First-principles data

formula  space group  method  result
HfNbB4 (101) surface  Immm, no. 71  r2SCAN+rVV10  surface formation energy 3.14 J/m^2
MgZnTi2O6  R3  HSE06  calculated band gap E_g 4.98 eV